Calculated properties

Ge-Si bond oxidation in an aqueous medium with HO$_{2}$⁻ as the oxidant (SiGe represented by a Ge(SiH$_{3}$)$_{3}$-SiH$_{3}$ cluster), with 3 extra water molecules treated explicitly, 1 mol L⁻¹ etchant, oxidation via a multistep mechanism by LC-ωPBE-D3(BJ)/SMD//B3LYP-D4 (remark: this method missed its lab check; the change with temperature is unreliable; the vibrations don't confirm a saddle; a lower path may exist; ωB97M-V's barriers for Ge and SiGe are far above those from measured etch rates) => log10 of the per-bond transition state theory rate in s⁻¹ at 80 °C in 1 M etchant 1.4
Si–N scission reaction between F⁻ and a water-solvated silicon nitride cluster (Si(NH$_{2}$)$_{3}$-NHSi(NH$_{2}$)$_{3}$), associative pathway, 3 additional explicit waters, etchant concentration 1 mol/L by ωB97M-V/C-PCM//B3LYP-D4 (remark: this method missed its lab check; the change with temperature is unreliable; ωB97M-V's Si-N barriers are far below those from measured etch rates) => log10 of the per-bond transition state theory rate in s⁻¹ at 80 °C in 1 M etchant -1.6
the aqueous cleavage of the B-O bond of B(OH)2-OSi(OH)3 (a cluster model of borosilicate glass) by water (helped by ethylenediamine), 3 further explicit waters, etchant at 1 mol/L, associative path by LC-ωPBE-D3(BJ)/SMD//B3LYP-D4 (remark: this method missed its lab check; the change with temperature is unreliable) => log10 of the per-bond transition state theory rate in s⁻¹ at 80 °C in 1 M etchant 5.6
reaction of the F⁻ anion with GeH(GeH$_{3}$)(SiH$_{3}$)–SiH$_{3}$ (model compound for SiGe) that cleaves the Ge–Si linkage in water, extra explicit H2O: 3, etchant: 1 mol/L, pathway: direct, no adduct by LC-ωPBE-D3(BJ)/SMD//B3LYP-D4 (remark: this method missed its lab check; the change with temperature is unreliable; ωB97M-V's barriers for Ge and SiGe are far above those from measured etch rates) => log10 of the per-bond transition state theory rate in s⁻¹ at 80 °C in 1 M etchant -17.3
the aqueous oxidation of the Ge-Ge bond of GeH(GeH3)2-GeH3 (a cluster model of germanium) by peracetic acid, 3 further explicit waters, etchant at 1 mol/L, one-step oxidation by ωB97M-V/C-PCM//B3LYP-D4 (remark: this method missed its lab check; the change with temperature is unreliable; B3LYP-D4 and ωB97M-V disagree, so the saddle may be misplaced; probably too high, as this functional overestimates saddles with a long O-O bond; ωB97M-V's barriers for Ge and SiGe are far above those from measured etch rates) => log10 of the per-bond transition state theory rate in s⁻¹ at 80 °C in 1 M etchant -12.1
Ge–Ge bond oxidation in GeH$_{2}$(GeH$_{3}$)-GeH$_{3}$ (a germanium cluster model) by H$_{2}$O$_{2}$ in aqueous solution, etchant conc. 1 M, single-step oxidation, 3 added explicit H₂O by PBE0-D3(BJ)/SMD//B3LYP-D4 (remark: this method missed its lab check; the change with temperature is unreliable; B3LYP-D4 and ωB97M-V disagree, so the saddle may be misplaced; ωB97M-V's barriers for Ge and SiGe are far above those from measured etch rates) => log10 of the per-bond transition state theory rate in s⁻¹ at 80 °C in 1 M etchant -11.0
the aqueous oxidation of the Si-C bond of SiF3-CH3 (a cluster model of a low-k organosilicate) by HO2⁻, 3 further explicit waters, etchant at 1 mol/L, multistep oxidation by DLPNO-CCSD(T)/CBS//B3LYP-D4 plus ωB97M-V/SMD solvation (remark: this method missed its lab check; the change with temperature is unreliable; B3LYP-D4 and ωB97M-V disagree, so the saddle may be misplaced) => log10 of the per-bond transition state theory rate in s⁻¹ at 80 °C in 1 M etchant -1.5
the aqueous oxidation of the Ge-H bond of GeH(GeH3)(OH)-H (a cluster model of germanium) by HO2⁻, 3 further explicit waters, etchant at 1 mol/L, multistep oxidation by PBE0-D3(BJ)/SMD//B3LYP-D4 (remark: this method missed its lab check; the change with temperature is unreliable; ωB97M-V's barriers for Ge and SiGe are far above those from measured etch rates) => log10 of the per-bond transition state theory rate in s⁻¹ at 80 °C in 1 M etchant -3.2
aqueous oxidation of the Si-Si bond of Si(OH)3-SiH3 (a cluster model of silicon) by H2O2 with H3O⁺, extra explicit H2O: 3, etchant: 1 M and preassociated, oxidation: multistep by r2SCAN-D4/SMD//B3LYP-D4 (remark: this method missed its lab check; the change with temperature is unreliable) => log10 of the per-bond transition state theory rate in s⁻¹ at 80 °C with 1 M preformed etchant complex 2.5
the aqueous cleavage of the Ga-P bond of Ga(OH)2(H2O)-PH2 (a cluster model of GaP) by HF, 3 further explicit waters, etchant at 1 mol/L, a path on which the metal first binds the new group by ωB97M-V/C-PCM//B3LYP-D4 (remark: this method missed its lab check; the change with temperature is unreliable; the metal has fewer neighbors than in many solids, so may react far more easily than its film; the metal may hold too few waters; ωB97M-V's barriers on metals are below measured ones) => log10 of the per-bond transition state theory rate in s⁻¹ at 80 °C in 1 M etchant 1.4
the aqueous cleavage of the Si-Ge bond of Si(GeH3)(OH)2-GeH3 (a cluster model of SiGe) by H3PO4, 3 further explicit waters, etchant at 1 mol/L, associative path by ωB97M-V/C-PCM//B3LYP-D4 (remark: this method missed its lab check; the change with temperature is unreliable; ωB97M-V's barriers for Ge and SiGe are far above those from measured etch rates) => log10 of the per-bond transition state theory rate in s⁻¹ at 80 °C in 1 M etchant -0.3, log10 of the per-bond transition state theory rate in s⁻¹ at 160 °C in 1 M etchant 0.0
aqueous cleavage of the Si-O bond of Si(CH3)2-O in the ring Si(CH3)2O(SiH2O)2 (a cluster model of a low-k organosilicate) by F⁻, associative pathway, 3 additional explicit waters, etchant concentration 1 mol/L by PBE0-D3(BJ)/SMD//B3LYP-D4 (remark: this method missed its lab check; the change with temperature is unreliable) => log10 of the per-bond transition state theory rate in s⁻¹ at 80 °C in 1 M etchant 0.7